DFT results

Within transition-state theory on optB88-vdW//r2SCAN+rVV10, the reaction Ru(PhEt)(Et-chd) → Ru(PhEt)* + Et-chd* (Ru(PhEt)(Et-chd) = (1-ethyl-1,4-cyclohexadiene)(ethylbenzene)ruthenium) at a full inhibitor layer of bis(dimethylamino)dimethylsilane (bound by SiMe2(NMe2)2 → SiC4H12N* + C2H6N*; 1.1 per nm²), less one molecule per cell, on bare TiN(100) surface (1.78 nm² supercell, gas pressure 10 Pa) (remark: not checked against measurements; a by-product's leaving isn't counted; from a constrained structure, not a true saddle; its electronic state is in doubt; with estimated vibrations) is found to have a log10 of the site-normalized net reaction rate in s⁻¹ at 150 °C, with competing channels neglected of 4.1, a log10 of the site-normalized net reaction rate in s⁻¹ at 250 °C, with competing channels neglected of 4.0 and a log10 of the site-normalized net reaction rate in s⁻¹ at 350 °C, with competing channels neglected of 3.6.